## elementary step Al(CH3)ClF* + * → AlClF* + CH3* on Al-terminated RuAl(100)
optB88-vdW//rev-vdW-DF2 results
remark: this method puts whole depositions too far uphill
reaction energy (each species adsorbed separately): 0.69 eV